Relaxed structures from a DFT study of Cu on In's site at the perfect screw dislocation in InP (F-43m)

They can include metastable forms and reference structures, such as a clean host or a free molecule. Learned potentials proposed many of the starting structures, and made any amorphous part.

The defect in the dipole's cell (CuIn287P288, charge -2), relaxed in r2SCAN:
576
Lattice="22.1075 -20.4519 2.0873 21.4886 20.4519 -2.0897 0 0 16.707" pbc="T T T"
In 31.328 10.671 -1.01
P 14.396 9.712 -0.799
P 28.906 9.846 -0.786
In 14.377 7.146 -0.717
P 26.492 6.439 -0.601
P 21.652 9.804 -0.568
In 16.801 10.584 -0.638
In 24.062 10.682 -0.608
P 16.803 13.144 -0.6
In 26.478 14.125 -0.621
P 19.247 6.367 -0.549
In 21.65 7.245 -0.523
P 24.062 13.24 -0.53
In 19.209 14.02 -0.505
In 19.252 3.808 -0.391
P 19.188 16.575 -0.339
In 21.591 17.46 -0.316
In 42.371 0.414 0.038
In 24.184 0.459 -0.023
P 21.506 20.007 -0.022
In 6.095 0.477 0.13
P 26.765 -3.781 0.426
In 14.649 -3.043 0.416
P 5.937 3.023 0.418
In 37.412 3.75 0.445
In 29.194 -2.946 0.551
P 34.998 2.842 0.613
In 8.371 3.791 0.659
In 12.285 -6.459 0.837
P 12.296 -3.951 0.85
P 8.337 6.382 0.78
P 31.625 -7.209 0.87
In 32.556 7.216 0.927
P 10.748 9.766 1.01
P 32.55 9.777 1.033
In 10.753 7.189 1.104
P 9.848 -7.229 1.211
In 34.013 -6.338 1.246
P 30.128 6.436 1.242
In 13.167 10.588 1.241
P 13.191 2.826 1.341
In 27.69 10.69 1.333
P 33.946 -3.731 1.372
In 30.104 3.891 1.392
P 15.601 6.307 1.405
P 27.687 13.243 1.433
In 18.005 7.182 1.52
In 25.273 7.278 1.496
P 18.014 9.746 1.464
P 25.273 9.832 1.469
In 20.421 10.623 1.521
In 15.576 14.005 1.469
In 36.402 -3.022 1.642
In 7.417 -2.843 1.619
P 27.708 3.024 1.64
In 15.576 3.73 1.555
P 22.867 6.401 1.571
P 20.417 13.182 1.58
In 22.825 14.061 1.574
P 4.989 -3.772 1.672
P 20.482 2.96 1.727
In 22.878 3.845 1.728
P 10.985 -0.775 1.839
P 22.795 16.613 1.754
In 13.267 0.259 1.926
P 36.209 -0.479 2.003
P 18.178 -0.474 2.088
P 25.415 -0.401 2.081
In 2.406 0.447 2.082
In 20.562 0.412 2.051
In 38.659 0.383 2.104
In 27.813 0.5 2.128
P 7.279 -0.331 2.231
P 20.812 -17.488 2.408
In 23.22 -16.606 2.416
P 23.109 -3.831 2.393
In 18.263 -3.02 2.385
P 15.872 -3.896 2.521
In 25.507 -2.939 2.465
P 38.641 2.923 2.502
In 4.742 3.862 2.522
P 23.186 -14.048 2.566
In 18.327 -13.261 2.608
In 25.599 -13.183 2.644
In 20.733 -9.823 2.617
P 20.728 -7.265 2.56
In 23.133 -6.386 2.571
P 15.915 -14.139 2.711
P 18.325 -10.702 2.671
P 25.592 -10.618 2.673
P 28.006 -7.174 2.727
In 15.883 -6.443 2.672
P 30.452 -3.737 2.75
In 28.001 -9.738 2.813
In 33.711 3.717 2.846
In 13.482 -9.85 2.889
P 13.479 -7.303 2.925
In 30.424 -6.313 2.918
P 9.549 3.086 2.858
In 11.069 -2.967 3.005
P 33.774 6.299 2.95
In 31.33 10.648 3.168
P 35.278 -7.301 3.296
In 9.548 0.558 3.331
P 31.363 2.805 3.282
In 11.978 3.752 3.349
P 11.98 6.336 3.252
In 8.619 -6.34 3.351
In 28.916 7.262 3.374
P 14.379 9.756 3.374
P 28.908 9.82 3.392
In 14.386 7.184 3.457
In 16.792 10.598 3.534
In 26.455 14.09 3.547
P 8.645 -3.796 3.606
In 32.795 -2.88 3.583
P 19.233 6.346 3.627
P 26.494 6.434 3.574
P 21.64 9.786 3.608
In 24.049 10.662 3.57
P 16.787 13.16 3.569
P 24.042 13.217 3.645
P 37.669 -3.89 3.696
P 16.833 2.899 3.698
In 26.499 3.882 3.73
In 21.637 7.227 3.653
In 19.196 14.028 3.671
In 3.717 -2.955 3.788
In 40.072 -3.02 3.839
P 24.103 2.997 3.828
In 19.235 3.784 3.787
P 19.164 16.585 3.835
In 21.569 17.467 3.863
P 39.99 -0.47 4.109
P 21.806 -0.447 4.145
In 16.865 0.355 4.121
In 24.184 0.448 4.132
Cu 31.078 0.744 4.073
P 14.448 -0.515 4.185
P 3.525 -0.421 4.176
P 29.12 -0.317 4.178
In 42.385 0.417 4.156
P 21.442 20.014 4.161
In 5.909 0.44 4.266
In 35.158 0.374 4.263
P 24.437 -17.455 4.482
In 19.567 -16.655 4.513
P 19.496 -3.879 4.479
In 21.889 -2.991 4.459
In 19.513 -6.43 4.646
P 26.739 -3.786 4.594
In 14.646 -3.037 4.606
P 5.944 3.012 4.606
In 37.418 3.779 4.644
P 19.55 -14.097 4.678
P 26.808 -14.028 4.737
In 21.96 -13.217 4.657
P 21.954 -10.658 4.704
In 24.363 -9.782 4.744
P 17.112 -7.312 4.74
P 24.358 -7.223 4.676
In 29.121 -2.832 4.698
In 14.696 -13.298 4.839
In 17.11 -9.865 4.774
In 26.764 -6.34 4.778
P 32.806 -0.478 4.794
P 35.026 2.898 4.845
In 29.222 -13.181 4.912
P 14.705 -10.743 4.933
P 29.209 -10.618 4.914
In 8.334 3.963 4.896
P 31.633 -7.248 5.041
In 12.249 -6.441 5.041
P 8.311 6.503 4.971
In 31.631 -9.812 5.144
P 12.259 -3.889 5.053
In 32.539 7.186 5.083
P 32.547 9.75 5.209
P 10.749 9.789 5.192
In 10.755 7.219 5.288
P 9.832 -7.248 5.39
In 34.075 -6.542 5.392
In 30.167 3.735 5.408
P 30.138 6.331 5.404
P 34.138 -4.02 5.472
In 13.17 10.592 5.455
In 27.686 10.69 5.498
P 13.191 2.817 5.559
P 15.6 6.305 5.577
P 18.012 9.748 5.632
P 25.272 9.828 5.645
P 27.679 13.243 5.606
In 15.589 3.73 5.745
P 22.868 6.4 5.746
In 18.006 7.183 5.696
In 25.274 7.271 5.668
In 20.42 10.625 5.694
In 15.58 13.986 5.663
In 22.825 14.065 5.749
P 4.928 -3.813 5.843
In 36.492 -3.069 5.817
In 7.346 -2.945 5.752
P 27.725 3.022 5.806
P 20.416 13.184 5.75
P 20.49 2.959 5.898
In 22.887 3.844 5.899
P 22.791 16.619 5.925
In 27.761 0.474 6.137
P 18.203 -0.489 6.19
P 36.561 -0.53 6.168
In 20.579 0.41 6.191
In 9.384 0.586 6.164
P 25.377 -0.41 6.257
In 38.892 0.402 6.265
In 2.346 0.453 6.291
P 7.057 -0.442 6.352
In 13.318 0.305 6.351
In 18.276 -3.03 6.549
P 20.803 -17.49 6.571
In 23.209 -16.61 6.577
P 23.108 -3.836 6.579
In 25.505 -2.945 6.638
P 23.182 -14.052 6.736
P 20.732 -7.267 6.742
In 23.136 -6.389 6.749
P 15.891 -3.925 6.673
P 38.686 2.928 6.673
In 4.714 3.88 6.671
In 18.335 -13.253 6.786
In 25.592 -13.179 6.814
P 25.581 -10.619 6.843
In 20.738 -9.823 6.795
In 15.894 -6.474 6.835
P 15.926 -14.118 6.905
P 18.331 -10.697 6.853
P 27.985 -7.201 6.891
P 30.413 -3.801 6.862
In 13.485 -9.896 7.046
In 27.993 -9.759 6.974
P 32.983 -0.653 7.029
P 9.511 3.034 7.007
In 33.736 3.766 7.021
P 13.495 -7.351 7.07
In 30.401 -6.356 7.072
P 33.766 6.335 7.136
In 11.044 -3.137 7.204
In 31.327 10.643 7.337
P 11.964 6.337 7.427
P 35.273 -7.299 7.546
In 8.612 -6.361 7.529
In 32.846 -3.161 7.467
In 11.932 3.762 7.525
In 28.912 7.26 7.49
P 28.907 9.819 7.547
P 11.134 -0.609 7.611
P 31.333 2.968 7.561
In 14.385 7.158 7.636
P 14.396 9.719 7.551
P 26.499 6.427 7.745
In 16.802 10.584 7.715
In 24.058 10.679 7.743
In 26.466 14.114 7.724
P 8.606 -3.807 7.766
P 19.249 6.371 7.803
In 21.654 7.245 7.827
P 21.648 9.804 7.785
P 16.802 13.143 7.752
P 24.051 13.236 7.821
In 19.207 14.018 7.85
P 37.675 -3.912 7.917
P 16.881 2.926 7.878
In 26.522 3.871 7.895
In 40.071 -3.027 8.037
In 3.707 -2.939 7.968
P 24.116 3.005 8.004
In 19.273 3.814 7.96
P 19.183 16.573 8.016
In 21.583 17.458 8.045
In 35.17 0.334 8.153
P 14.753 -0.547 8.327
P 3.554 -0.401 8.35
P 21.785 -0.439 8.322
P 28.903 -0.417 8.306
In 17.084 0.391 8.281
In 24.166 0.458 8.304
P 21.475 20.003 8.343
P 39.996 -0.483 8.363
In 42.376 0.416 8.381
In 5.945 0.495 8.463
In 31.252 0.539 8.493
In 21.882 -2.985 8.635
P 24.413 -17.447 8.657
In 19.594 -16.636 8.692
P 19.49 -3.875 8.658
In 21.972 -13.212 8.833
In 19.512 -6.428 8.824
P 26.749 -3.799 8.77
In 14.699 -3.077 8.769
P 5.903 3.046 8.77
In 37.415 3.745 8.801
P 19.565 -14.085 8.854
P 26.799 -14.01 8.912
P 21.96 -10.655 8.882
In 24.369 -9.783 8.924
P 17.11 -7.308 8.923
P 24.36 -7.226 8.855
In 29.162 -2.921 8.868
In 14.695 -13.275 9.025
In 17.109 -9.862 8.955
In 26.767 -6.353 8.952
P 35.015 2.823 8.978
In 8.299 3.922 9.032
In 29.197 -13.122 9.118
P 14.697 -10.718 9.127
P 29.207 -10.569 9.1
P 8.306 6.479 9.129
P 31.631 -7.214 9.216
In 12.292 -6.55 9.203
P 12.351 -4.032 9.168
In 31.64 -9.783 9.327
In 32.557 7.239 9.268
P 10.748 9.79 9.365
P 32.555 9.797 9.394
In 10.742 7.221 9.465
P 9.844 -7.253 9.56
In 34.036 -6.394 9.59
In 30.131 3.959 9.63
P 30.12 6.492 9.586
In 13.174 10.582 9.602
P 34.014 -3.805 9.693
P 13.235 2.899 9.7
In 27.703 10.709 9.663
P 15.617 6.34 9.762
In 25.287 7.289 9.834
P 18.021 9.761 9.82
P 25.287 9.846 9.817
P 27.706 13.269 9.772
In 15.585 13.994 9.828
In 7.349 -2.867 9.938
P 11.138 -0.602 9.879
In 15.631 3.775 9.917
P 22.88 6.413 9.921
In 18.025 7.2 9.876
In 20.43 10.633 9.877
P 20.42 13.19 9.937
In 22.83 14.065 9.932
P 4.944 -3.782 10.014
In 36.448 -3.044 9.991
P 27.748 3.023 9.985
P 20.504 2.969 10.078
In 22.898 3.857 10.073
P 22.794 16.617 10.113
P 36.297 -0.495 10.317
In 13.465 0.38 10.287
P 18.234 -0.474 10.421
P 25.353 -0.409 10.438
In 20.606 0.423 10.399
In 38.725 0.383 10.44
In 27.729 0.465 10.372
P 7.182 -0.345 10.491
In 2.361 0.456 10.458
In 18.288 -3.02 10.737
P 20.811 -17.487 10.756
In 23.213 -16.6 10.765
P 23.107 -3.835 10.751
In 25.504 -2.947 10.807
P 38.665 2.921 10.849
P 23.184 -14.044 10.919
P 20.733 -7.269 10.919
In 23.136 -6.389 10.925
P 15.901 -3.909 10.873
In 4.716 3.877 10.878
In 18.334 -13.264 10.962
In 25.592 -13.173 10.999
P 18.332 -10.705 11.029
P 25.589 -10.61 11.026
In 20.739 -9.826 10.972
In 15.901 -6.456 11.02
P 15.924 -14.144 11.072
P 28.002 -7.17 11.077
P 30.46 -3.752 11.072
In 11.06 -2.974 11.138
P 9.55 3.192 11.143
In 27.995 -9.73 11.166
In 33.79 3.787 11.157
In 13.491 -9.85 11.251
P 13.497 -7.303 11.299
In 30.424 -6.329 11.263
In 9.426 0.646 11.326
P 33.789 6.352 11.301
In 31.304 0.59 11.42
In 31.338 10.703 11.517
P 11.982 6.373 11.599
P 35.288 -7.312 11.662
In 8.639 -6.305 11.692
P 31.355 3.128 11.702
In 11.996 3.8 11.711
In 28.898 7.33 11.701
P 14.384 9.772 11.739
P 28.912 9.879 11.739
In 14.394 7.203 11.819
P 8.665 -3.736 11.901
In 32.846 -3.05 11.859
P 26.499 6.451 11.922
In 16.8 10.607 11.894
In 24.065 10.675 11.921
P 16.792 13.168 11.933
In 26.477 14.103 11.901
In 26.51 3.895 12.045
P 19.252 6.366 11.982
In 21.656 7.243 12.004
P 21.655 9.801 11.962
P 24.061 13.23 11.997
In 19.202 14.035 12.031
P 37.684 -3.901 12.061
P 16.874 2.93 12.051
In 19.271 3.807 12.139
In 3.714 -2.95 12.154
In 40.084 -3.022 12.204
P 24.115 3.014 12.183
P 19.171 16.591 12.204
In 21.579 17.472 12.23
P 14.578 -0.511 12.446
In 16.962 0.389 12.448
P 39.999 -0.472 12.479
P 3.528 -0.416 12.524
P 21.804 -0.437 12.519
P 29.077 -0.328 12.473
In 35.312 0.387 12.541
In 42.391 0.417 12.537
In 24.174 0.468 12.497
P 21.468 20.018 12.534
In 5.911 0.449 12.609
P 24.418 -17.448 12.841
P 19.503 -3.87 12.841
In 21.896 -2.984 12.818
In 19.586 -16.649 12.869
P 26.748 -3.776 12.944
In 14.639 -3.043 12.931
P 5.948 3.02 12.94
P 19.56 -14.092 13.035
In 21.968 -13.212 13.016
P 24.364 -7.215 13.034
In 19.521 -6.422 13.002
In 29.143 -2.864 13.025
P 33.004 -0.625 12.958
In 37.457 3.788 12.987
P 26.799 -14.015 13.094
P 21.961 -10.653 13.063
In 17.123 -9.852 13.13
In 24.37 -9.777 13.104
P 17.121 -7.301 13.101
In 26.772 -6.338 13.134
In 14.719 -13.27 13.192
P 35.058 2.893 13.153
In 8.34 3.969 13.24
In 29.202 -13.145 13.285
P 14.717 -10.719 13.298
P 29.202 -10.59 13.276
P 12.211 -3.757 13.312
P 8.313 6.51 13.317
P 31.634 -7.244 13.396
In 12.245 -6.33 13.364
In 32.558 7.243 13.432
In 31.63 -9.808 13.506
P 10.751 9.793 13.551
P 32.552 9.801 13.559
P 9.844 -7.188 13.742
In 10.758 7.22 13.654
In 34.082 -6.57 13.763
P 34.14 -4.046 13.845
In 30.093 3.949 13.794
P 30.122 6.487 13.765
In 13.168 10.599 13.823
P 13.235 2.861 13.856
P 15.618 6.331 13.929
In 27.696 10.722 13.862
In 25.281 7.286 14.021
P 18.025 9.763 13.989
P 25.285 9.843 14
In 20.433 10.636 14.049
P 27.703 13.276 13.965
In 15.576 13.991 14.026
In 7.384 -2.907 14.114
In 15.613 3.761 14.092
P 22.875 6.411 14.102
In 18.021 7.201 14.05
P 20.431 13.195 14.106
In 22.842 14.074 14.104
P 4.965 -3.799 14.188
In 36.497 -3.086 14.173
In 9.512 0.5 14.159
P 27.717 3.06 14.159
P 20.495 2.967 14.259
In 22.889 3.855 14.255
P 22.823 16.629 14.28
P 36.564 -0.538 14.53
In 13.309 0.298 14.489
In 27.754 0.517 14.484
P 18.193 -0.47 14.567
P 7.156 -0.399 14.636
P 25.394 -0.401 14.611
In 20.573 0.418 14.566
In 38.903 0.399 14.635
In 2.386 0.447 14.669
P 20.807 -17.489 14.934
In 23.211 -16.608 14.946
P 23.121 -3.822 14.938
In 18.257 -3.015 14.898
P 15.868 -3.898 15.024
In 25.524 -2.943 14.999
P 38.69 2.927 15.029
In 4.736 3.86 15.03
P 23.186 -14.05 15.098
In 18.346 -13.243 15.141
P 20.737 -7.256 15.101
In 23.142 -6.379 15.107
In 25.596 -13.179 15.183
P 18.338 -10.687 15.211
P 25.584 -10.619 15.205
In 20.745 -9.813 15.152
In 15.888 -6.444 15.184
P 30.4 -3.797 15.213
P 32.999 -0.634 15.197
P 15.937 -14.111 15.256
In 27.995 -9.758 15.349
P 27.985 -7.197 15.254
P 9.531 2.94 15.267
In 33.813 3.799 15.318
In 13.483 -9.83 15.389
P 13.476 -7.28 15.4
In 30.402 -6.363 15.431
P 33.773 6.358 15.475
In 11.086 -2.904 15.564
P 11.238 -0.4 15.668
In 32.821 -3.153 15.806
In 11.931 3.697 15.848
P 11.968 6.297 15.772
P 35.267 -7.29 15.927
In 8.635 -6.289 15.894
P 31.345 3.156 15.872
In 28.899 7.296 15.897
In 31.01 0.699 15.959
P 8.66 -3.737 16.124
P 16.864 2.916 16.23
P 37.659 -3.904 16.289
In 3.75 -2.938 16.33
In 26.497 3.887 16.258
In 40.06 -3.023 16.4
P 24.103 3.003 16.361
In 35.193 0.385 16.495
P 14.662 -0.524 16.646
P 39.98 -0.479 16.744
P 3.661 -0.395 16.7
P 21.789 -0.431 16.689
P 28.92 -0.406 16.692
In 16.999 0.368 16.652
P 24.428 -17.451 17.018
P 19.478 -3.86 17.009
In 21.875 -2.978 16.991
In 19.6 -16.633 17.052
P 19.566 -14.081 17.212
In 21.974 -13.208 17.192
P 21.964 -10.65 17.239
P 24.367 -7.218 17.212
In 19.504 -6.414 17.177
P 26.813 -14.026 17.272
In 17.108 -9.842 17.307
In 24.372 -9.778 17.283
P 17.099 -7.287 17.276
In 26.774 -6.342 17.317
In 14.704 -13.248 17.368
In 29.221 -13.16 17.494
P 14.692 -10.69 17.464
P 29.216 -10.596 17.465
In 31.641 -9.784 17.688
